Computed values

At the r2SCAN+rVV10 level, C4H5GdN2O7S (space group P21/c) shows a shortest O–H distance of 0.98 Å, a shortest N–H distance of 1.01 Å, a shortest C–H distance of 1.07 Å, a shortest C–O distance of 1.26 Å, a shortest C–N distance of 1.32 Å and a shortest C–C distance of 1.37 Å.

At the r2SCAN+U level, zinc iron oxide (space group P3m1) shows a shortest Fe–O distance of 1.90 Å and a shortest Zn–O distance of 1.95 Å.